Calculated properties

## LaAuInGa [F-43m]
r2SCAN results
C$_{abs}$/V of a small sphere in water (400–700 nm): 20 μm²/μm³
C$_{abs}$/V of a small sphere in water (700–1350 nm): 3.2 μm²/μm³